According to rMS-RPBEl, WRe₄Al (space group F4̄3m) has a DOS within ~0.4 eV of EF of 0.807 states/eV per atom. According to WC, ScNi₄Au (space group F4̄3m) has a DOS within ~0.4 eV of EF of 1.175 states/eV per atom. According to LDA, Sc₂AgCu (space group Cmcm) has a DOS within ~0.4 eV of EF of 0.928 states/eV per atom. At the GGA-PBEsol level, CrB-type YGe shows a DOS within ~0.4 eV of EF of 0.510 states/eV per atom. At the HSE06 level, PtAuAl (space group Cmme) (superlattice with a 2 + 2 repeat) shows a DOS within ~0.4 eV of EF of 0.223 states/eV per atom, a VRH shear modulus G of 30.36 GPa, a polycrystalline Young's modulus (Hill) of 85.89 GPa, a Hill-averaged Poisson ratio of 0.415, a longitudinal sound velocity vl (polycrystalline) of 3.732 km s⁻¹ and a polycrystalline transverse sound velocity of 1.424 km s⁻¹. According to r²SCAN, Zr₄TaWAu₂ (space group P4/mmm) (superlattice with a 1 + 1 repeat) has a DOS within ~0.4 eV of EF of 0.871 states/eV per atom. At the GGA-PBEsol level, Ti₂Pt (space group I4/mmm) shows a DOS within ~0.4 eV of EF of 0.730 states/eV per atom, a VRH shear modulus G of 79.71 GPa, a polycrystalline Young's modulus (Hill) of 207.9 GPa, a C11 of 260.9 GPa, a C12 of 144.0 GPa and a C13 of 136.7 GPa. According to GGA-PBEsol, OsCoSn₄ (space group I422) has a DOS within ~0.4 eV of EF of 0.677 states/eV per atom. According to r²SCAN, La₂Pd₂Ag (space group Cmmm) has a DOS within ~0.4 eV of EF of 0.687 states/eV per atom. At the HSE06 level, Ag₂SnAs₂ (space group P3̄m1) shows a DOS within ~0.4 eV of EF of 0.315 states/eV per atom. According to HSE06, Zr2Si (space group I4/mcm) has a DOS within ~0.4 eV of EF of 0.392 states/eV per atom. According to LDA, WAs (space group Pnma) has a DOS within ~0.4 eV of EF of 0.534 states/eV per atom. At the GGA-PBEsol level, NbCoGe (space group Pnma) shows a DOS within ~0.4 eV of EF of 0.612 states/eV per atom. At the LDA level, Mg₂CoRhGa₃ (space group Cm) (superlattice with a 1 + 1 repeat) shows a DOS within ~0.4 eV of EF of 0.469 states/eV per atom. According to GGA-PBEsol, Ir₃Co (space group I4/mmm) has a DOS within ~0.4 eV of EF of 1.175 states/eV per atom, a near-EF spin polarization of -1.79 % and a maximum local spin moment of 0.993 μB. According to r²SCAN, YPtSiGe (space group C2/m) (2 + 2 superlattice) has a DOS within ~0.4 eV of EF of 0.293 states/eV per atom.